DFT results

Calculations on a V_N-P_N pair in gallium mononitride (charge 0, spin 1/2, about Cs symmetry, nucleus: Ga with 3 N at 1.96 to 1.97 Å and 1 Ga at 2.65 Å, 3.2 Å from the atom with the most spin) with HSE06 (remark: the isotropic part lacks core polarization) yield a gallium-69 hyperfine parameter along the principal axis of weakest coupling of 473 MHz, a ⁶⁹Ga A-tensor eigenvalue of intermediate magnitude of 476 MHz and a largest-magnitude principal value of the ⁶⁹Ga hyperfine tensor of 558 MHz.